4H polytype SiC(11-20), adsorbed O coverage 22.4 nm⁻² on the initially clean surface, reaction H2O(g) → O(surface) + H2(g), 1.07 nm^2 surface supercell by RPBE//r2SCAN+rVV10 (remark: r2SCAN+rVV10 missed its lab check on metals; a lower structure may exist; a rebuilt layer, which a real surface needn't reach) -> avg. reaction energy, zero to current coverage -0.69 eV
bare HfN(100) following fluorine adsorption, 2.5 × 10¹⁴ cm⁻² F added, reaction F(g) → F(surface), 0.81 nm^2 surface supercell by RPBE//r2SCAN+rVV10 (remark: not checked against measurements) -> avg. reaction energy, zero to current coverage -5.95 eV
C54-TiSi2(001), restructured from the clean surface, after adsorbing 3.8 Br per nm², reaction HBr(g) → Br(surface) + 1/2 H2(g), 1.57 nm^2 surface supercell by r2SCAN+rVV10 (remark: not checked against measurements; a rebuilt layer, which a real surface needn't reach) -> avg. reaction energy, zero to current coverage -1.94 eV
β-Si3N4(10-10) carrying NH2 at 4.5 per nm² and NH at 4.5 per nm², with 4.5 NH2 per nm² converted to F, reaction NH2(surface) + 1/2 F2(g) → F(surface) + 1/2 N2(g) + H2(g), 1.32 nm^2 surface supercell by rev-vdW-DF2//r2SCAN+rVV10 (remark: not checked against measurements) -> avg. reaction energy, zero to current coverage -2.82 eV
O/Rh(111) with 24.1 O atoms nm⁻² adsorbed on the originally clean surface, reaction 1/2 O2(g) → O(surface), 0.75 nm^2 surface supercell by r2SCAN+rVV10 (remark: this method missed its lab check; a rebuilt layer, which a real surface needn't reach; r2SCAN+rVV10's magnetism here may be an artefact) -> avg. reaction energy, zero to current coverage -1.41 eV, mean ΔE_rxn from 16.1 nm⁻² up to this coverage -1.23 eV
F/Ag(100) with 6.0 F atoms nm⁻² adsorbed on the originally clean surface, reaction 1/2 F2(g) → F(surface), 1.33 nm^2 surface supercell by RPBE//r2SCAN+rVV10 (remark: r2SCAN+rVV10 missed its lab check) -> avg. reaction energy, zero to current coverage -2.28 eV, mean ΔE_rxn from 3.0 nm⁻² up to this coverage -2.22 eV
initially bare Si0.5Ge0.5(100), with buckled dimers (p(2×2)), after adsorbing 6.5 O per nm², reaction 1/2 O2(g) → O(surface), 1.23 nm² cell by RPBE//r2SCAN+rVV10 (remark: r2SCAN+rVV10 missed its lab check on metals; a rebuilt layer, which a real surface needn't reach; one random arrangement of the alloy) -> avg. reaction energy, zero to current coverage -3.60 eV, mean ΔE_rxn from 3.3 nm⁻² up to this coverage -3.92 eV
GaN(10-10), with one OH on each top Ga and one H on each top N, after replacing 6.1 OH per nm² by Cl, reaction OH(surface) + HCl(g) → Cl(surface) + H2O(g), 0.99 nm² cell by r2SCAN+rVV10 (remark: not checked against measurements) -> avg. reaction energy, zero to current coverage -0.43 eV, mean ΔE_rxn from 4.1 nm⁻² up to this coverage -0.30 eV
reconstructed hydroxylated hexagonal La2O3(0001) (OH-terminated) with 7.5 OH/nm² replaced by Br, reaction OH(surface) + HBr(g) → Br(surface) + H2O(g), 1.20 nm^2 surface supercell by RPBE//r2SCAN+rVV10 (remark: not checked against measurements; a rebuilt layer, which a real surface needn't reach) -> mean ΔE_rxn from 5.0 nm⁻² up to this coverage -1.30 eV
Br/Ru(10-10) with 17.4 Br atoms nm⁻² adsorbed on the originally clean surface, reaction 1/2 Br2(g) → Br(surface), 0.92 nm^2 surface supercell by r2SCAN+rVV10 (remark: this method missed its lab check; a lower structure may exist; a rebuilt layer, which a real surface needn't reach; its electronic state is in doubt; r2SCAN+rVV10's magnetism here may be an artefact) -> avg. reaction energy, zero to current coverage -1.36 eV, mean ΔE_rxn from 13.1 nm⁻² up to this coverage -0.47 eV
Ge(100)-p(2×2) + 3.1 S/nm², adsorbed on the bare buckled-dimer surface, reaction S(g) → S(surface), 1.28 nm^2 surface supercell by RPBE//r2SCAN+rVV10 (remark: r2SCAN+rVV10 missed its lab check on metals; a rebuilt layer, which a real surface needn't reach) -> avg. reaction energy, zero to current coverage -3.66 eV
Br/Mo(100) with 2.5 Br atoms nm⁻² adsorbed on the originally clean surface, reaction 1/2 Br2(g) → Br(surface), 0.79 nm^2 surface supercell by r2SCAN+rVV10 (remark: this method missed its lab check; r2SCAN+rVV10's magnetism here may be an artefact) -> avg. reaction energy, zero to current coverage -3.28 eV, mean ΔE_rxn from 1.3 nm⁻² up to this coverage -3.31 eV